r2SCAN+rVV10 predicts that Ag2HBr4 (P-1) has a H–Br nearest-neighbor distance of 1.46 Å and an Ag–Br nearest-neighbor distance of 2.63 Å.

r2SCAN+rVV10 gives Ba6Sb2N (Cmce) a V/N of 40.6 Å³/atom.

HSE06 hybrid DFT predicts that CsCu3Zn2V2O10Cl (C2) has a largest absolute integrated magnetization in any Cu atomic sphere of 0.72 μ_B.

r2SCAN shifted to the HSE06 gap gives InAlMoO6 (P42nm) a computed absorption threshold measured from the band-gap energy of 0.65 eV, an optical absorption edge at 10 μm⁻¹ (direct transitions only) of 3.54 eV, an α_dir(589 nm) of 0.00 per μm and a maximum theoretical PV efficiency for a 0.5-micrometer-thick absorber (direct absorption only) of 2.8 %.

r2SCAN meta-GGA predicts that SrRhAl3 (P4/nmm) has an ε_2 at 3 eV excluding the intraband (Drude) term of 9.1 and an ε_2 at 5 eV excluding the intraband (Drude) term of 7.5.

When HfS3 (P21/m) is measured, the density is 5.7 g/cm³. r2SCAN+rVV10 gives HfS3 (Cmcm) (remark: elastically unstable) a theoretical density of 5.47 g/cm³.

r2SCAN+rVV10 predicts that C14H12Cl3N5Os (C2/c) has a hull distance of 299 meV/atom, an E_coh of 4.99 eV per atom, a theoretical density of 2.30 g/cm³ and a DFT+SOC formation energy of -0.066 eV per atom.

r2SCAN+U predicts that cobalt nickel pyrophosphate (NiCoP2O7) (C2) has an energy separation to the next valence band of the same spin of 0.04 eV.